First-principles data

[PBEsol] Mn3CrMo4 (space group P4/mmm): enthalpy of formation = 0.11 eV/atom
[PET-OMat-S (machine-learned potential)] TaMnPt6 (space group P4/mmm): enthalpy of formation = -0.59 eV/atom
[HSE06] ordered Mg0.25Hg0.75S (space group R3m), +2.4% biaxial strain parallel to (0001), zero out-of-plane strain: calculated bandgap = 0.85 eV
[HSE06] 4H-SiC (space group P63mc): CBM effective mass = 0.34 m₀; vs measured: electron mass = 0.36 m_e (4H, conductivity)